{"formula": "the reactant complex of the gas-phase oxidative addition Ru(Me-amd)2(CO) + HI → RuH(Me-amd)2I(CO)", "case": "singlet; Me-amd: N,N'-dimethylacetamidinate", "xc": "ωB97X-D3(BJ)", "I-H distance (bond that the reaction breaks) [Å]": 1.62, "I-H Mayer bond order (bond that the reaction breaks)": 0.94, "Ru-I distance (bond that the reaction forms) [Å]": 2.63, "Ru-I Mayer bond order (bond that the reaction forms)": 0.61, "Ru-H distance (bond that the reaction forms) [Å]": 3.26, "Ru-H Mayer bond order (bond that the reaction forms)": 0.03}
{"formula": "iodine transfer to the surface (SiH₂I₂* → SiH₂I* + I*) on Si-terminated C54-TiSi₂(111) with an initial F adatom density of 15.4 nm⁻²", "case": "1.36 nm² cell", "xc": "rev-vdW-DF2", "remark": "this method missed its lab check on clean surfaces' barriers; the layer has a lower arrangement that the search missed; the surface itself rearranges; counts from the reactant's rearranged layer; the top may be too high, as its layer is in a higher form than the reactant's; may include a further rebuilding of the surface; it binds differently on the clean surface", "energy of the transition state less that on the clean surface, both relative to the gas [eV]": 2.13}
{"formula": "2H-aluminium nitride", "case": "gallium–magnesium complex (Ga_Al–Mg_Al), charge 0, spin 1/2, about Cs symmetry, nucleus: N with 3 Al at 1.88 to 1.89 Å and 1 Ga at 1.95 Å, 2.99 Å from the atom with the most spin", "xc": "HSE06 hybrid DFT", "principal ¹⁴N hyperfine value (smallest in size) [MHz]": -0.88, "principal ¹⁴N hyperfine value (middle in size) [MHz]": -0.93, "principal ¹⁴N hyperfine value (largest in size) [MHz]": 9.86, "core-polarization part of the isotropic ¹⁴N hyperfine coupling [MHz]": -3.51}
{"formula": "amorphous WO₃ with one added Ga atom", "case": "charge +3, Fermi level at mid-gap, mean over cells' lowest sites", "xc": "r²SCAN+rVV10 on r²SCAN geometries", "remark": "not checked against measurements; a learned potential made the glass; the glass settled further in some cells", "solution energy (against bulk Ga) [eV]": -5.07, "solution energy (against a free Ga atom) [eV]": -8.10}
{"formula": "(101)-oriented α-cristobalite SiO₂ with 4.9 single surface silanol groups per square nanometer", "case": "etch step (*NH)SiF2(CH3) + HF(g) + H2O(g) → *NH2 + H2O(g) + SiF3(CH3)(g) (HF breaking the last Si-N back bond, with H2O as the proton's relay), 1.63 nm² cell", "xc": "rev-vdW-DF2//r²SCAN+rVV10", "remark": "r2SCAN+rVV10 missed its lab check on barriers", "activation barrier (from the adsorbed state) [eV]": 0.62, "transition-state energy (relative to the separated reactants) [eV]": -0.71, "reverse barrier (from the adsorbed products) [eV]": 0.54, "overall barrier (largest rise from any state to a later one, desorption included) [eV]": 0.82}
{"formula": "MoCl₅ on Mo₃Si(110) with Si termination and an Cl precoverage of 7.4 per nm²", "case": "1.35 nm² cell", "xc": "r²SCAN+rVV10//rev-vdW-DF2", "remark": "a rough estimate, and no saddle; the path's top lies elsewhere", "energy to press the molecule through the layer, relative to the gas [eV]": 1.29}
{"formula": "amorphous ternary oxide containing gallium and zinc in a mole ratio of 5 to 1", "case": "Zn atom (bonded to 4 O; 3.64 Å from the defect) at interstitial H (charge -1; as a hydroxyl; nearest metals Ga at 2.3 Å, Ga at 2.3 Å, Zn at 3.0 Å, Ga at 3.0 Å and Ga at 3.1 Å)", "xc": "HSE06 on r²SCAN geometries", "remark": "such values missed their lab check; a learned potential made the glass; the structure isn't a minimum in HSE06; metals trap two of the electrons", "quadrupole coupling C_Q of ⁶⁷Zn [MHz]": 23.3}
{"formula": "adsorbate-free Ni(111)", "case": "reaction MoCl5 → MoCl4* + Cl* (dissociative adsorption), 0.83 nm² cell", "xc": "r²SCAN+rVV10", "zero-point correction to the activation barrier (from the adsorbed state) [eV]": -0.01, "zero-point correction to the transition-state energy (relative to the separated reactants) [eV]": 0.00, "zero-point correction to the adsorption energy before reaction [eV]": 0.00, "zero-point correction to the reaction energy (from the separated reactants to the product) [eV]": 0.00}
{"formula": "C (carbon)", "sg": "Fd3̄m, no. 227", "case": "interstitial carbon, net spin 1 μB at charge -1 and 0 μB at charge -2, in a metastable form at charge -2", "xc": "r2SCAN meta-GGA", "remark": "one charge would lose its carrier to a band", "mass-weighted displacement ΔQ between the charge states (-1/-2) [amu^½ Å]": 0.21, "largest displacement of an atom between the charge states (-1/-2) [Å]": 0.02}
{"formula": "a-InGaZnO (In:Ga:Zn = 1:4:1)", "case": "O atom (neighbours Ga at 1.83 Å (which has 4 O), Ga at 1.87 Å (5 O), Ga at 2.26 Å (6 O)), defect-free, quenched sample 8, 1 eV broadening, energy scale calibrated to ZnO's measured peak", "xc": "r²SCAN with a full core hole", "remark": "such values missed their lab check; a learned potential made the glass", "onset of the O K-edge absorption (where the cross-section reaches 0.25 Mb) [eV]": 532.12, "centroid of the O K-edge absorption (over 528 to 548 eV) [eV]": 538.41, "peak energy of the O K-edge absorption (1st of 3 peaks) [eV]": 534.9, "peak energy of the O K-edge absorption (2nd of 3 peaks) [eV]": 539.9, "peak energy of the O K-edge absorption (3rd of 3 peaks) [eV]": 545.4}
{"formula": "reaction Rh(C2H4)2(Cp)* → Rh(C2H4)(Cp)* + C2H4* on Rh(211) precovered with 7.9 NH per nm²", "case": "1.78 nm² cell", "xc": "rev-vdW-DF2", "remark": "this method missed its lab check on clean surfaces' barriers; the layer rearranges into a higher form than its reference, and a lower one may exist; any barrier to entering the layer is left out", "energy of the transition state relative to the gas-phase reactant [eV]": 0.08}
{"formula": "a-InGaZnO (In:Ga:Zn = 1:1:2)", "case": "In atom (bonded to 6 O; 2.71 Å from the defect) at interstitial H (charge -1; as a hydroxyl; nearest metals Zn at 2.4 Å, In at 2.6 Å, In at 2.7 Å, Ga at 2.9 Å and Zn at 2.9 Å)", "xc": "r2SCAN meta-GGA", "remark": "such values missed their lab check, which had only other elements; a learned potential made the glass; it may ionize in a larger cell; metals trap two of the electrons, and in HSE06 such forms are almost never as stable as charge +1; includes a lasting rearrangement of the glass; the sign means little, as η is near 1", "quadrupole coupling C_Q of ¹¹⁵In [MHz]": -333, "field-gradient asymmetry η": 1}
{"formula": "NiCp2 adsorbed on Ni/Si-terminated NiSi(111) precovered with 5.2 CH3 per nm²", "case": "1.54 nm² cell", "xc": "RPBE//rev-vdW-DF2", "remark": "the same calculation in rev-vdW-DF2 missed its lab check on clean surfaces", "adsorption energy (negative if bound) [eV]": 1.27, "change in adsorption energy from the clean surface (positive if weaker) [eV]": 1.94}
{"formula": "TaN (tantalum mononitride)", "sg": "P6̄m2, no. 187", "case": "freestanding 0.72 nm (0001) film, 5 atomic layers, both faces Ta-terminated, with 6.7 F atoms/nm² adsorbed in an ordered layer on the top face", "xc": "PBEsol + non-self-consistent spin-orbit coupling on rescaled r²SCAN geometries", "remark": "functionals differ widely on its moments", "density of states at the Fermi level (per atom of the conductor) [states/(eV atom)]": 0.297}
{"formula": "θ-aluminium oxide", "sg": "C2/m, no. 12", "case": "hafnium–hydrogen complex (Hf_Al–Hᵢ), charge +1, spin 1/2, on the Al site with 6 O at a mean 1.93 Å, about Cs symmetry, nucleus: Al with 6 O at 1.88 to 2.00 Å, 4.75 Å from the atom with the most spin", "xc": "HSE06 hybrid DFT", "remark": "this charge is never the stable one; the isotropic part lacks core polarization", "isotropic ²⁷Al hyperfine coupling a [MHz]": 21.6, "axial ²⁷Al hyperfine coupling b (A∥ = a + 2b) [MHz]": 1.23}
{"formula": "wurtzite-type Zn₀.₆₇Mg₀.₃₃O containing In at 4.17% of cation sites and charge-balancing cation vacancies at 2.08% of cation sites", "case": "stress-free, one quasi-random Zn29Mg16In2O48 cell", "xc": "HSE06 on r²SCAN+rVV10 geometries", "remark": "this method missed its lab check", "calculated band gap (counting any defect levels) [eV]": 2.9}
{"formula": "alpha-germanium", "case": "arsenic–bismuth complex (As_Ge–Bi_Ge), at the measured lattice, charge 0", "xc": "r2SCAN meta-GGA", "Bader charge of Ge (mean over 3 atoms 2.7 Å from the defect's centre) [e]": 0.08, "Bader charge of Ge (mean over 3 atoms 3.9 Å from the defect's centre) [e]": -0.05, "Bader charge of Ge (mean over 2 atoms 4.0 Å from the defect's centre) [e]": 0.00, "Bader charge of Ge (mean over 3 atoms 4.3 Å from the defect's centre) [e]": 0.03, "Bader charge of Ge (mean over 3 atoms 4.9 Å from the defect's centre) [e]": 0.01, "Bader charge of Ge (mean over 3 atoms 6.4 Å from the defect's centre) [e]": -0.01}
{"formula": "polar Pca2₁ ZrO₂ with cation-site fractions of 6.25% Sr and 6.25% W", "case": "stress-free, one quasi-random Zr28Sr2W2O64 cell, single domain, axis 1 the long one and 3 along the polarization as counted from fluorite", "xc": "r2SCAN meta-GGA", "remark": "not checked against measurements; uncertain, as one strain is very soft", "piezoelectric constant d33 [pm/V]": -5.3, "piezoelectric constant d31 [pm/V]": -23.3, "piezoelectric constant d32 [pm/V]": -2.9, "piezoelectric constant d15 [pm/V]": -11.4, "piezoelectric constant d24 [pm/V]": 6.9}
{"formula": "MoSi2", "sg": "I4/mmm", "case": "K migration by the vacancy mechanism, on Si's site, paired with a vacancy of Si", "xc": "RPBE on r²SCAN geometries", "remark": "the same calculation in r2SCAN missed its lab check; may not be converged with the cell's size", "activation energy of diffusion at a fixed vacancy concentration [eV]": 0.26}
{"formula": "amorphous Ga₂O₃", "case": "Ga atom (bonded to 5 O; to 4 O without the defect; 2.79 Å from the defect) at an O vacancy holding one H (charge +1; as H on metal; the missing O was bonded to 3 Ga; nearest metals Ga at 1.6 Å, Ga at 2.8 Å, Ga at 3.0 Å, Ga at 3.1 Å and Ga at 3.3 Å)", "xc": "HSE06 on r²SCAN geometries", "remark": "such values missed their lab check; a learned potential made the glass", "quadrupole coupling C_Q of ⁷¹Ga [MHz]": 22.9}
{"formula": "aqueous cleavage of the Si-Si bond of SiH(OSiH3)2-SiH3 (a cluster model of silicon's native oxide) by acid hydrolysis with H3O⁺", "case": "3 further explicit waters, etchant at 1 mol/L, direct path with no adduct", "xc": "PBE0-D3(BJ)/SMD//B3LYP-D4", "remark": "this method missed its lab check; probably too high, as the hydronium must stay beside the bond", "Gibbs energy of the reactant complex relative to the separated reactants (25 °C) [kJ/mol]": 39.2, "Gibbs energy of the transition state relative to the separated reactants (Si-O forms, Si-Si breaks and 2 H transfers, 25 °C) [kJ/mol]": 158.3, "Gibbs energy of the product complex relative to the separated reactants (25 °C) [kJ/mol]": -58.9}
{"formula": "amorphous ternary oxide containing gallium and zinc in a mole ratio of 1 to 2", "case": "O atom (bonded to 1 Ga and 3 Zn; 3.98 Å from the defect) at interstitial H (charge -1; as a hydroxyl; nearest metals Zn at 2.2 Å, Zn at 2.4 Å, Zn at 2.4 Å, Zn at 2.4 Å and Zn at 2.7 Å)", "xc": "r2SCAN meta-GGA", "remark": "not checked against measurements; a learned potential made the glass; metals trap two of the electrons, and in HSE06 such forms are almost never as stable as charge +1; includes a lasting rearrangement of the glass; without the cell's charged background, about 0.2 eV higher per unit of positive charge; with the core hole its sign may differ", "initial-state O 1s binding-energy shift (relative to its element's mean in the defect-free film) [eV]": -0.37, "initial-state O 1s binding-energy shift (relative to the same atom without the defect) [eV]": 0.30}
{"formula": "decomposition of adsorbed Ni(CH₃CH(CH₂)NCHCHNCH(CH₃)CH₃) to an adsorbed Ni atom and adsorbed CH₃CH(CH₂)NCHCHNCH(CH₃)CH₃ on the Al-terminated (100) surface of NiAl", "xc": "harmonic transition-state theory on optB88-vdW//rev-vdW-DF2", "remark": "the same calculation in rev-vdW-DF2 missed its lab check on barriers", "log10 of the forward rate constant in s⁻¹ (200 °C)": 2.5, "log10 of the forward rate constant in s⁻¹ (300 °C)": 4.3, "log10 of the forward rate constant in s⁻¹ (400 °C)": 5.6, "log10 of the backward rate constant in s⁻¹ (300 °C, per site at unit coverages)": 1.7}
{"formula": "single N atom inserted into amorphous Ta₅₀N₃₂O₁₈", "case": "mean over cells, without zero-point energy", "xc": "PBEsol on rescaled r²SCAN geometries", "remark": "not checked against measurements; a site's energy may be too low, if the glass itself settled; a most stable site has a host atom moved to another place, and a lower one may have been missed; a cell of the glass isn't fully settled; the settled glass's own saddles weren't calculated, which makes the barrier unsure; an unconverged hop may be higher; exchange with the host's own atoms wasn't searched, and may be easier; for H in metallic glasses such barriers are mostly above the measured ones; a learned potential made the glass", "activation energy of diffusion [eV]": 2.47}
{"formula": "zircon-type hafnium orthosilicate", "case": "scandium-on-hafnium substitution, charge 0, spin 1/2, about C1 symmetry, nucleus: O with 1 Si at 1.59 Å, 1 Hf at 2.16 Å and 1 Sc at 2.31 Å, 2.52 Å from the atom with the most spin", "xc": "r²SCAN on HSE06 geometries", "remark": "a lower, rearranged state exists", "quadrupole coupling eQVzz/h of ¹⁷O [MHz]": 3.24, "net spin on the atom (in its Voronoi cell) [electrons]": 0.070}
{"formula": "gaseous Sc(vinyl)Cl2", "case": "name: dichloro(vinyl)scandium", "xc": "binary-encounter-Bethe (BEB) theory on G0W0 levels//ωB97X-D3(BJ)", "remark": "not checked against measurements", "total electron-impact ionization cross section at 12 eV [Å²]": 0.359, "total electron-impact ionization cross section at 15 eV [Å²]": 2.73, "total electron-impact ionization cross section at 20 eV [Å²]": 6.45, "total electron-impact ionization cross section at 30 eV [Å²]": 11.3, "total electron-impact ionization cross section at 50 eV [Å²]": 15.0, "total electron-impact ionization cross section at 70 eV [Å²]": 15.6}
{"formula": "reactant adduct in the vapor-phase protolysis step Al(CH₃)Cl₂ + HCl → AlCl₃ + CH₄", "case": "singlet", "xc": "ωB97X-D3(BJ)", "H-C distance (bond that the reaction forms) [Å]": 4.05, "H-C Mayer bond order (bond that the reaction forms)": 0.00}
{"formula": "AuAl2", "sg": "Fm-3m", "case": "Si migration by the vacancy mechanism, on Al's site, paired with a vacancy of Al, rich limits set by the pure elements or spontaneous vacancies, ignoring other compounds", "xc": "RPBE on r²SCAN geometries", "remark": "the same calculation in r2SCAN missed its lab check; diffusion in real samples may be far faster", "activation energy of diffusion with equilibrium vacancies (Au-rich) [eV]": 1.68, "activation energy of diffusion with equilibrium vacancies (Al-rich) [eV]": 2.31}
{"formula": "zircon-type ZrSiO₄", "case": "rhodium-on-zirconium substitution", "xc": "r²SCAN with HSE06 band edges", "remark": "less sure for a partly filled d or f shell; the carriers may be the host's own; a charge may not be stable; the host's gap may be too narrow", "transition level above valence band (-2/-3) [eV]": 5.80, "transition level below conduction band (-2/-3) [eV]": 0.65}
{"formula": "tetragonal P4mm BaTiO₃(001) ferroelectric capacitor with Pt(001) electrodes under short-circuit boundary conditions", "case": "17 cation planes thick, ending in TiO2, fcc Pt strained to fit the film, abrupt single-domain model, with Sn in place of all the outermost cations at its top interface, polarized toward the top interface, reached by spontaneous reversal from the opposite polarity, planes counted from the interface that the polarization points away from", "xc": "r²SCAN+rVV10", "remark": "not checked against measurements", "density of states at the Fermi level in cation plane 13 [per eV per cation]": 0.00034, "density of states at the Fermi level in cation plane 14 [per eV per cation]": 0.00031, "density of states at the Fermi level in cation plane 15 [per eV per cation]": 0.010, "density of states at the Fermi level in cation plane 16 [per eV per cation]": 0.017, "density of states at the Fermi level in cation plane 17 [per eV per cation]": 0.089}
{"formula": "amorphous ternary oxide containing indium and zinc in a mole ratio of 1 to 3", "case": "O atom (bonded to 3 In and 1 Zn; 3.13 Å from the defect) at interstitial H (charge -1; as H on metal; nearest metals Zn at 1.7 Å, Zn at 1.8 Å, Zn at 2.4 Å, Zn at 3.0 Å and Zn at 3.3 Å)", "xc": "HSE06 on r²SCAN geometries", "remark": "such values missed their lab check; a learned potential made the glass; it may ionize in a larger cell; usually not the lowest form at this charge", "quadrupole coupling C_Q of ¹⁷O [MHz]": 2.26}
{"formula": "W₅Si₃ (pentatungsten trisilicide)", "sg": "I4/mcm, no. 140", "case": "N at a vacancy of W near W on Si's site, replacing one 8h Si atom", "xc": "r2SCAN meta-GGA", "remark": "not checked against measurements; may not be converged with the cell's size", "formation energy relative to that of off-center N on Si's site, at the 8h Si site [eV]": -0.77}